Computed values

compound	symmetry	system	functional	remark	result
BaSnO3 in its perovskite form	-	monodomain R-3c phase under (111) epitaxial strain of +2%, referred to pseudocubic axes a ≤ b ≤ c, fixed-strain response at 0 K	DFT (LDA)	not checked against measurements; functionals give different space groups	average static dielectric constant 21.3; static dielectric constant perpendicular to the film 20.5; ε_s along a 21.3; static ε_r along b 21.3; static permittivity ε_c 21.3
monoclinic Ga1 In1 O4 Zn1	P2/m, No. 10	H at an interstitial site next to a substitutional Li impurity at the Zn site, no cation disorder, net spin moment per supercell 1 μB in charge state +1 and 0 μB in charge state 0	DD-r²SCAN	such values missed their lab check	photon energy of vertical emission on electron capture at charge +1, if radiative 1.97 eV; E_abs for hole photoemission to the valence band from q = +1 (vertical) 2.11 eV
gaseous WSCl4⁺	-	doublet, cation of: tetrachlorosulfidotungsten	ωB97X-D3(BJ)	-	largest ∠Cl–W–S 120 deg
non-crystalline In2O3	-	O atom (bonded to 3 In; 2.87 Å from the defect) at interstitial H (charge +1; as a hydroxyl; nearest metals In at 2.6 Å, In at 2.7 Å, In at 2.8 Å, In at 2.9 Å and In at 3.1 Å)	DFT-r2SCAN	not checked against measurements; a learned potential made the glass; without the cell's charged background, about 0.2 eV higher per unit of positive charge; with the core hole its sign may differ	initial-state oxygen 1s core-electron binding energy minus its mean value in the film without defects 0.13 eV; initial-state contribution to the O 1s binding energy shift, referenced to the same atom with no defect present 0.21 eV
oxygen vacancy (V_O) in amorphous indium gallium zinc oxide with In:Ga:Zn = 10:1:1	-	177-atom model no. 2	DD-PBE0	a learned potential made the glass; not checked against measurements; the highest saddle's energy is only estimated	long-range migration barrier from the lowest-energy site, charge state +2 1.30 eV
electron-induced heterolytic cleavage AlCl2 → AlCl⁺ + Cl⁻ in the gas phase	-	-	PBE0-D3(BJ)//ωB97X-D3(BJ)	not checked against measurements	thermochemical threshold at 0 K 8.72 eV
cyclo-CCCH2CH2CH(O)CHCH2CH2_ads at the Ir(211) surface	-	-	r²SCAN+rVV10//rev-vdW-DF2	the same calculation in rev-vdW-DF2 missed its lab check	formation energy (gas-phase references: H2O, CH4, H2) 6.49 eV
bare Si0.5Ge0.5(100) in the p(2×2) buckled-dimer reconstruction	-	reaction PCl3 → PCl2* + Cl*, 1.22 nm² slab cell, gas phase at 10 Pa	transition-state theory on r²SCAN+rVV10	this method missed its lab check on sticking probabilities; an upper limit; no saddle was found; one random arrangement of the alloy	log10 of the reactive uptake coefficient at 250 °C 0.0
orthorhombic Mo1 N1	Pnma, No. 62	vacancy-mediated migration of Ag, substituting for Mo, with an Mo vacancy partner, cell setting b < c < a	DFT-r2SCAN	not checked against measurements; the perfect host can distort, which makes this less sure; a structure wasn't relaxed in its final electronic state; activation energies built on it missed their lab check	migration barrier E_m (∥ [010]) 2.85 eV; upper-bound migration barrier for diffusion in the (100) plane 3.12 eV; upper bound on the barrier to 3D long-range migration, E_m 3.34 eV; E_saddle,max (solute hops) − E_min (solute–vacancy pair) 0.11 eV
single-layer GaSe covered by an antiparallel SnSe2 monolayer in the AbbA BaC arrangement	-	site letters run upward, cations lowercase and anions uppercase, layers constrained to equal in-plane lattice constants	HSE06-D3(BJ) on r²SCAN+rVV10 geometries	not checked against measurements	dipole potential step (upper vacuum relative to lower vacuum) -41.2 mV
amorphous HfO2 with 6.7 OH per nm²	-	reaction C3H9OSi* + H2O → C3H10OSi + OH* at a full inhibitor layer of hexamethyldisilazane (bound by SiMe3(NHSiMe3) + H* → SiC3H9* + SiC3H11N; 2.5 per nm²), 1.19 nm² cell, gas at 10 Pa	transition-state theory on ωB97M-V//r²SCAN+rVV10	r2SCAN+rVV10 missed its lab check on layers' densities and losses; one patch of a glass that a learned potential made	activation energy for reaction out of the adsorbed state from the Arrhenius equation at 250 °C 1.06 eV; log10(k/s⁻¹) from the adsorbed state at 250 °C 2.2; log10 of the backward rate constant (s⁻¹) at 250 °C 9.6; Arrhenius-form activation energy for release of the gaseous product from the surface at 250 °C 0.55 eV; common logarithm of k_des in s⁻¹ for the volatile product at 250 °C 11.9; log10 of the reactive uptake coefficient at 250 °C -5.5
a free-standing (011) film of 8 cation layers cut from polar orthorhombic (Pca21) Hf0.5Zr0.5O2	-	polar axis c, Hf and Zr in alternate planes, with 1 HF taken up on each face per 37 Å² cell	r²SCAN+rVV10	not checked against measurements; it may have no barrier to the lower form; sensitive to the arrangement of H; only metastable	vacuum level of the positively polarized surface relative to the negatively polarized surface -1.93 eV
2H-MoSe2 (P63/mmc) with P on 2.08% of the Se sites (6.7×10²⁰ cm⁻³)	-	bulk layered crystal, periodic array of neutral dopants, at the undoped r2SCAN+rVV10 lattice, no spin-orbit coupling	TASK on r²SCAN+rVV10 geometries	not checked against measurements	rigid-band E_V − E_F of the undoped host at the same hole density 0.305 eV; rigid-band density of states at the Fermi level of the undoped host at the same hole concentration 3.7e+21 per eV per cm³
Si(OH)2F-CH3(aq)	-	starting species, no attack yet on the dash-marked bond	B3LYP-D4/C-PCM	-	Si-C bond distance (bond to the leaving group) 1.829 Å
gaseous TaI⁺	-	quartet, cation of: tantalum monoiodide	r²SCAN-D4//ωB97X-D3(BJ)	the doublet is spin-contaminated, so the true gap may differ much	change in electronic energy from quartet to doublet 0.34 eV
a 4-atom Ta cluster on bare WC(0001), ending in W	-	unreacted with the surface	r²SCAN+rVV10	this method missed its lab check	energy of the heaped or upright form less the flat-lying form 1.20 eV
Mo(PhEt) adsorbed on Mo(110)	-	PhEt: ethylbenzene	rev-vdW-DF2	-	nearest-neighbour distance from adsorbate Mo to surface Mo 2.39 Å; minimum adsorbate–surface C–Mo distance 2.19 Å; longest carbon-carbon bond length in the adsorbate 1.53 Å; Mo–C bond length in the adsorbate 2.46 Å; Mo–H bond length in the adsorbate 2.12 Å
hexagonal Os	P63/mmc, No. 194	unsupported nanowire of diameter 0.46 nm with its axis along [0001], made, periodic cell of 5 atoms, current parallel to the wire, at 300 K	PBEsol on rescaled r²SCAN geometries	not checked against measurements; the relaxation wasn't fully converged; functionals differ widely on its moments	G_ball 4.76 G₀; specific ballistic conductance G_b/A 2.28 ×10¹⁵ S/m²; ballistic conductance per area normalized to the bulk value 1.58; CRTA conductivity divided by the bulk value at identical τ 1.17; ratio of majority-spin to total ballistic conductance 60 %
cubic Ga2 Li1 Pt1	Fm-3m, No. 225	structure optimized with r2SCAN	r²SCAN with spin–orbit coupling + Boltzmann transport with a constant mean free path	the same calculation in r2SCAN missed its lab check	ordinary low-field Hall coefficient R_H at 295 K (negative for electrons) 2.41 ×10⁻¹⁰ m³/C
an isolated pair of neutral Br and Au atoms	-	lowest electronic state found, relative to the separate atoms	scalar-relativistic Hartree-Fock	not checked against measurements	pair potential V(r) at r = 0.8 Å 604.8 eV; pair potential V(r) at r = 0.9 Å 371.8 eV; pair potential V(r) at r = 1 Å 229.8 eV; pair potential V(r) at r = 1.1 Å 143.6 eV; pair potential V(r) at r = 1.2 Å 90.76 eV; pair potential V(r) at r = 1.3 Å 57.79 eV
electron-induced heterolytic cleavage MoOBr2 → MoOBr⁺ + Br⁻ in the gas phase	-	-	r²SCAN-D4//ωB97X-D3(BJ)	not checked against measurements	thermochemical threshold at 0 K 8.78 eV
aqueous conversion of [Al(C6H4O2)(OH)(H2O)3] (octahedral, singlet, ligand bound by 2 phenolic O) to [Al(C6H4O2)(OH)(H2O)2] (trigonal bipyramidal, singlet, ligand bound by 2 phenolic O)	-	balanced by liquid water; ligand, in any protonation state: catecholate	ωB97M-V/SMD//B3LYP-D4 with 12 explicit outer waters and a learned potential's vibrations	not checked against measurements; unsure by about 10 kJ/mol	ΔG°(25 °C) 31.0 kJ mol⁻¹
RhCl(PF3)(ads) → Rh(PF3)(ads) + Cl(ads) on RhAl(110) with mixed Al/Rh termination	-	-	RPBE//rev-vdW-DF2	this method puts whole depositions too far uphill	reaction energy with each species adsorbed separately 0.12 eV
TiN	Fm-3m	F migration by the interstitial mechanism	RPBE + harmonic transition-state theory on rescaled r²SCAN geometries and vibrations	not checked against measurements; most of the impurity would be trapped at vacancies, so a measured diffusivity would be lower	common logarithm of the diffusion constant in m² s⁻¹ at 100 °C -18.8; common logarithm of the diffusion constant in m² s⁻¹ at 400 °C -13.0; common logarithm of the diffusion constant in m² s⁻¹ at 800 °C -10.4; diffusion activation energy Q (from the slope of the Arrhenius plot at 400 °C) 0.95 eV; base-10 logarithm of the Arrhenius prefactor for diffusion in m²/s at 400 °C -5.9
scission of surface-bound CHCHCCHCH into surface-bound CHCHC and C2H2 on the Al termination of θ-CuAl2(001)	-	-	rev-vdW-DF2	this method missed its lab check; a much lower path may exist	activation energy (E_a) relative to the adsorbed reactant state 1.44 eV
one Cr atom on free-standing monolayer 1H-MoSe2 with a vacancy of one Mo and all its six Se neighbours	-	-	HSE06+rVV10 on r²SCAN+rVV10 geometries	the same calculation in r2SCAN+rVV10 missed its lab check; the empty opening is metastable; a lower state that displaces an atom of the sheet isn't counted	adsorption energy at the most stable site, relative to the isolated atom (positive = bound) 4.14 eV; energy of the most strongly bound site measured from the adatom state on the pristine sheet -3.11 eV
the gas-phase dissociative ionization e⁻ + MoF(OH) → Mo(OH)⁺ + F + 2 e⁻	-	-	CCSD(T)//ωB97X-D3(BJ)	not checked against measurements	thermochemical threshold at 0 K 13.00 eV
gas-phase dissociative ionization e⁻ + AlH2(SiMe3) → AlH(SiMe3) + H⁺ + 2 e⁻	-	-	B2GP-PLYP-D3(BJ)//ωB97X-D3(BJ)	not checked against measurements	thermochemical threshold at 0 K 16.96 eV
Ga-doped anatase TiO2 with 2 Ga substituting for Ti and 1 oxygen vacancy per 12 formula units	-	energetically most favorable arrangement found, stress-free cell (C2/m)	r²SCAN+rVV10	not checked against measurements	O contribution to the valence band maximum 0.96; CBM Ti fraction 0.94; CBM O fraction 0.05
β-Si3N4	-	N-on-Si antisite defect, N↑ − N↓ equivalent to 1 μB at q = -2 and 0 μB at q = -3	HISS	this method missed its lab check	(-2/-3) CTL above the VBM 4.50 eV; (-2/-3) CTL below the CBM 2.13 eV
model SiOCH: methylated a-SiO2, 2.8 Si-CH3 nm⁻², 1.4 OH nm⁻²	-	reaction [C2H3O2]* + Ru(EtCp)(dmpd) → dmpd* + [C2H3O2]Ru(EtCp) (Ru(EtCp)(dmpd) = (2,4-dimethylpentadienyl)(ethylcyclopentadienyl)ruthenium) at a full inhibitor layer of acetic acid (bound by AcOH + OH* → C2H3O2* + H2O; 0.7 per nm²), 1.45 nm² surface unit cell	optB88-vdW//r²SCAN+rVV10	not checked against measurements; a higher saddle may lie on the way; from a constrained structure, not a true saddle; one patch of a glass that a learned potential made; the slab may have a lower form	E_TS − E(separated reactants) 3.03 eV; activation energy E_a referenced to the adsorbed state 3.94 eV
the reaction Ru(C6H6)(chd)* → Ru(cyclo[CH2CHCHCHCHCH])(C6H6)* + H* on Ru/Si-terminated CsCl-type RuSi(110)	-	chd: 1,3-cyclohexadiene	RPBE//rev-vdW-DF2	the reactant is unbound in this method, so this means little; the top lies below the separated reactants or products	activation energy (E_a) relative to the adsorbed reactant state 0.45 eV